At the r²SCAN level, the point defect $\mathrm{V_{Nb}}$[0] in a sheet of InNbO$_{3}$ (30-atom cell, μ$_{i}$ = μ$_{i}$(pure element)) (remark: doubtful) shows a ΔE$_{f}$ of 7.35 eV. At the GGA-PBEsol level, the point defect $\mathrm{V_{Zn}}$[0] (5-fold site) in GaSrZn$_{3}$ in I4mm (25-atom cell, μ$_{i}$ = μ$_{i}$(pure element)) shows a ΔE$_{f}$ of 1.04 eV. At the mBEEF level, a neutral Se-on-Sn antisite (3-fold site) in Sn2Ge2SeTe3 in R3m (32-atom cell, from the pure elements) (remark: doubtful: it includes the strain energy of another functional's geometry) shows a ΔE$_{f}$ of 1.47 eV. At the BEEF-vdW level, the point defect $\mathrm{H_{i}}$[0] in CdAs$_{2}$ (cadmium diarsenide) in P4$_{1}$2$_{1}$2 (in the arsenic-rich limit, using a cell of 24 atoms) (remark: doubtful) shows a ΔE$_{f}$ of 1.13 eV. According to rVV10, the point defect $\mathrm{F_{i}}$[0] in MgO$_{2}$Sn in Aem2 (32-atom cell, μ$_{i}$ = μ$_{i}$(pure element)) has a ΔE$_{f}$ of -1.95 eV. According to GGA-PBEsol, the point defect $\mathrm{V_{Al}}$[0] (next to 8 Al, 1 Mo and 3 Nb) in Al$_{9}$MoNbTa in Cm (36-atom cell, μ$_{i}$ = μ$_{i}$(pure element)) has a ΔE$_{f}$ of 1.82 eV. According to r²SCAN+rVV10, the point defect $\mathrm{H_{i}}$[0] in Cu$_{2}$Ge$_{2}$Ni$_{3}$ in R-3m (28-atom cell, μ$_{i}$ = μ$_{i}$(pure element)) has a ΔE$_{f}$ of 0.42 eV. According to SevenNet-l3i5 (machine-learned potential), a neutral Au vacancy in HfAuAl in F-43m (48-atom cell, from the pure elements) has a ΔE$_{f}$ of 2.24 eV. According to r²SCAN, the point defect $\mathrm{V_{Ag}}$[0] in Ag$_{3}$AuBa$_{8}$ in R-3m (24-atom cell, μ$_{i}$ = μ$_{i}$(pure element)) has a ΔE$_{f}$ of 0.38 eV. At the r²SCAN level, the point defect $\mathrm{La_{Ni}}$[0] (site 1 of 5) in LaNi$_{10}$Sc in Pmmm (24-atom cell, μ$_{i}$ = μ$_{i}$(pure element)) shows a ΔE$_{f}$ of 1.95 eV. According to optB88-vdW, the point defect $\mathrm{V_{Te}}$[0] (site 1 of 4) in Ge$_{6}$Se$_{3}$SnTe$_{4}$ in Cm (42-atom cell, μ$_{i}$ = μ$_{i}$(pure element)) (remark: doubtful: it includes the strain energy of another functional's geometry) has a ΔE$_{f}$ of 2.20 eV. At the r²SCAN+D3(BJ) level, the point defect $\mathrm{V_{Zn}}$[0] in LaSc$_{2}$Zn in P4/mmm (32-atom cell, μ$_{i}$ = μ$_{i}$(pure element)) shows a ΔE$_{f}$ of 1.93 eV. At the GGA-PBEsol level, the point defect $\mathrm{V_{Al}}$[0] (site 4 of 4) in Al$_{4}$MoNbPt$_{2}$ in Pmm2 (32-atom cell, μ$_{i}$ = μ$_{i}$(pure element)) shows a ΔE$_{f}$ of 1.86 eV. At the DFT-LDA level, a neutral O interstitial in ScAl3N4 in Amm2 (64-atom cell, from the pure elements) (remark: doubtful: it includes the strain energy of another functional's geometry) shows a ΔE$_{f}$ of -0.67 eV. According to HSE, the point defect $\mathrm{Ga_{P}}$[0] (site 1 of 3) in AlGaPSb in P3m1 (48-atom cell, μ$_{i}$ = μ$_{i}$(pure element)) (remark: doubtful: it includes the strain energy of another functional's geometry) has a ΔE$_{f}$ of 2.41 eV. According to MACE-MPA-0 (machine-learned potential), a neutral P vacancy (site 6 of 8) in InGa6AlP8 in P1 (32-atom cell, from the pure elements) has a ΔE$_{f}$ of 1.47 eV. At the PET-OMat-S (machine-learned potential) level, the point defect $\mathrm{V_{Sn}}$[0] in Cu$_{2}$ZnSnS$_{4}$ (copper zinc tin sulphide) in I-4 (32-atom cell, μ$_{i}$ = μ$_{i}$(pure element)) shows a ΔE$_{f}$ of 3.13 eV. At the vdW-DF2 level, the point defect $\mathrm{V_{Pb}}$[0] (next to 1 S and 5 Se) in Pb$_{5}$SSe$_{3}$Te in I4mm (30-atom cell, μ$_{i}$ = μ$_{i}$(pure element)) (remark: doubtful: it includes the strain energy of another functional's geometry) shows a ΔE$_{f}$ of 2.10 eV. At the HSE level, the point defect $\mathrm{Rh_{La}}$[0] in AgIn$_{3}$La$_{3}$Rh$_{2}$ in P31m (27-atom cell, μ$_{i}$ = μ$_{i}$(pure element)) (remark: doubtful: it includes the strain energy of another functional's geometry) shows a ΔE$_{f}$ of 1.97 eV. At the HSE level, the point defect $\mathrm{F_{i}}$[0] in Cs$_{2}$MnSe$_{2}$ in Ibam (30-atom cell, μ$_{i}$ = μ$_{i}$(pure element)) (remark: not the ground state; doubtful: it includes the strain energy of another functional's geometry) shows a ΔE$_{f}$ of -2.27 eV. According to r²SCAN, the point defect $\mathrm{V_{Ir}}$[0] (site 1 of 3) in B$_{4}$Ir$_{5}$La$_{2}$ in Fmmm (33-atom cell, μ$_{i}$ = μ$_{i}$(pure element)) has a ΔE$_{f}$ of 3.75 eV. At the r²SCAN level, a neutral Y vacancy in YCu6O8 in Fm-3m (60-atom cell, from the pure elements) shows a ΔE$_{f}$ of 12.29 eV. According to vdW-DF-C09, a neutral Au vacancy in AuAg3 in C2/m (36-atom cell, Ag-rich) (remark: doubtful: it includes the strain energy of another functional's geometry) has a ΔE$_{f}$ of 1.32 eV. At the GGA-PBEsol level, the point defect $\mathrm{V_{N}}$[0] (site 2 of 7) in AlIn$_{2}$N$_{7}$Sc$_{4}$ in Imm2 (28-atom cell, μ$_{i}$ = μ$_{i}$(pure element)) shows a ΔE$_{f}$ of 2.97 eV.